DFT results

PET-OMat-S+D3(BJ) (machine-learned potential) gives InCl2Br (C2/m) an average volume per atom of 28.4 Å3/atom. optB88-vdW predicts that Rh2Cu3 (R-3m) ((0001) biaxial strain, ε = +0.5%) has a DOS near EF (about ±0.2 eV) of 0.897 states/eV per atom.